## ZnLa2P2Te (P-6m2)
HSE06@PBE results
computed lowest direct bandgap: 2.425 eV

## Pb4SnSe5 (R-3m)
DFT-PBE results
computed largest eigenvalue gap in the neighborhood of the Fermi level: 0.249 eV
computed gap between the highest occupied and lowest unoccupied levels: 0.249 eV

## MoSe2 (P21/m), sheet, 1 layer
DFT (LDA) results
remark: doubtful: it includes the strain energy of another functional's geometry
formation energy from the elements: -0.55 eV per atom

## Ga3PAs2 (Imm2), (100) surface plane, 3.9 Å thick film
PET-OMat-S (machine-learned potential) results
surface energy: 0.48 J/m2

## MoVS3Se (P3m1), Sb_Se, on 1 of 4 sublattice sites
vdW-DF2 results
remark: doubtful
total magnetic moment per cell: 2.753 Bohr magnetons

## HfZrO4 (P2_1/c), Zr_Hf^{×}, supercell of 36 atoms
DFT (LDA) results
avg. 1NN radial relaxation around the defect (+ outward, − inward): 0.018 angstrom
maximum host-atom displacement: 0.022 angstrom

## MoVS3Te (P3m1), Te_S^{×} (site 3 of 3), supercell of 24 atoms
HSE03 results
total magnetic moment per cell: 2.268 Bohr magnetons
max. atomic spin moment ms: 1.258 Bohr magnetons

## Mg2PdZn (P4/mmm), (110) surface, 6.8 Å film
DFT-PBE results
remark: doubtful: it includes the strain energy of another functional's geometry
surface energy: 0.88 J/m2